Calculated properties

Within DFT-r2SCAN, the (010) facet of NbGaSi (Cmcm) is found to have a surface energy of 1.82 J/m².
The (0001) surface of Hf3Cd2N2 (R-3m) was studied in DFT-r2SCAN, where its surface energy equals 0.74 J/m².
Within r2SCAN+rVV10, the (0001) facet of 2H-LiNbSe2 is found to have a surface energy of 0.71 J/m².
Within DFT-r2SCAN, the (2-11) facet of Hf12O23 (P1) is found to have a surface energy of 1.07 J/m².
Within DFT-r2SCAN, the (001) surface of K2SbOF5 (P21/m) is found to have a surface energy of 0.19 J/m².
Within DFT-r2SCAN, the (114) facet of Na3Y7Ge2S8 (P1) is found to have a surface energy of 0.63 J/m².
Within DFT-r2SCAN, the (130) facet of NbW3Mo2 (Imma) is found to have a surface energy of 3.38 J/m².
Within DFT-r2SCAN, the (31-1) facet of Zr4W3Mo3Re2 (C2/m) is found to have a surface energy of 3.03 J/m².
Within DFT-r2SCAN, the (100) facet of In3AlAs4 (Amm2) is found to have a surface energy of 0.61 J/m².
The (010) facet of LiAgMg2Pd(PO4)2(SO4) (C2/c) was studied in r2SCAN+rVV10, where its surface energy equals 0.70 J/m².
Within DFT-r2SCAN, the (11-21) facet of Pt6AlSi2 (P-62m) is found to have a surface energy of 1.38 J/m².
Within r2SCAN+rVV10, the (010) facet of ZnIn2SiP4 (Pc) is found to have a surface energy of 0.75 J/m².
The (100) facet of Li2UMo2O10 (P-1) was studied in DFT-r2SCAN, where its surface energy equals 0.24 J/m².
Within DFT-r2SCAN, the (110) facet of Al3BN4 (I-42m) is found to have a surface energy of 2.08 J/m².
Within DFT-r2SCAN, the (11-22) facet of Ni2Ga2Ge (P63/mmc) (spin polarisation off) is found to have a surface energy of 1.07 J/m².
Within DFT-r2SCAN, the (10-1) facet of β-calcium orthosilicate (P21/c) is found to have a surface energy of 1.02 J/m².